DFT results

When InB₂N₃ (No. 156) ([0001] axis strained uniaxially by -2.4%) is calculated with GGA-PBEsol, the mean atomic volume is 8.6 Å3/atom.
When ScAlN₂ (No. 156) is calculated with optB88-vdW, the mean atomic volume is 12.5 Å3/atom.
When hcp Re (No. 194) is calculated with GGA-PBE, the mean density of states in a window of roughly ±0.2 eV centred on E_F is 0.862 states/eV per atom and the average band velocity magnitude at E_F is 5.364 10⁵ m/s.
When Ba₂ZrTiO₆ (No. 99) is calculated with HSE, the calculated smallest valence-to-conduction band gap at the same k-point is 3.404 eV.
When Zr2WSiO8 (R3m) (+2.25% uniaxial strain along [0001]) is calculated with r²SCAN, the mean strain normal to the load axis is -1.042 %.
We ran optB88-vdW on SnSi₄C₅ (No. 156) (under uniaxial strain of -3% in the [1-100] direction, other dimensions fixed) and found that its electron effective mass m* is 0.38 m_e.
We ran r²SCAN on ZnInAlO₄ (No. 74) (under uniaxial strain of -4.5% in the [010] direction, other dimensions fixed) and found that its nearest-neighbor distance averaged over all atoms is 1.946 Å, its shortest O–X distance (X in the first shell) is 1.885 Å and its longest O–neighbour distance in the first coordination sphere is 2.139 Å.
We ran PET-OMat-S (machine-learned potential) on Cr₂HfTiN₄ (No. 10) and found that its B_0 is 250 GPa.